Computed values

According to SevenNet-0 (machine-learned potential), Ir2V in Cmcm has a compression modulus of 289 GPa. According to PET-OMat-S (machine-learned potential), Lu2SiSe in R-3m has a compression modulus of 69 GPa. According to r2SCAN meta-GGA, IrSiTi in Pnma has a compression modulus of 226 GPa. According to SevenNet-l3i5 (machine-learned potential), B4Cr2MgV in Pmmm has a compression modulus of 154 GPa. According to DFT (PBEsol), Be2Mg3Se2Te3 in Imm2 has a compression modulus of 49 GPa. At the Stillinger-Weber (force field) level, Cd4HgTe6Zn in P3m1 shows a compression modulus of 45 GPa. According to MACE-MPA-0 (machine-learned potential), CGaSc2Y in P4/mmm (on the lattice of YSc2AlC) has a compression modulus of 90 GPa. At the HSE06 hybrid DFT level, Ni2W in I4/mmm (remark: doubtful: the cell is unstable against strain in DFT) shows a compression modulus of 283 GPa. According to MACE-MPA-0 (machine-learned potential), Bi6O8Te in R-3 has a compression modulus of 30 GPa. According to MACE-MPA-0 (machine-learned potential), Au2In2SbSn in R3m has a compression modulus of 59 GPa. According to MACE-MPA-0 (machine-learned potential), Fe2Rh5Si in Pbam has a compression modulus of 222 GPa. According to r2SCAN meta-GGA, CuMg2S4Sc in I-42m has a compression modulus of 66 GPa. At the PET-OMat-S (machine-learned potential) level, Cu3Ru2 in R-3m shows a compression modulus of 178 GPa. According to optPBE-vdW, Hg2MgSTe2 in I-4m2 has a compression modulus of 37 GPa. According to DFT (PBEsol), BePSbSn in Cc has a compression modulus of 63 GPa. At the BEEF-vdW level, ordered Li3As0.5P0.5 in P-6m2 shows a compression modulus of 41 GPa.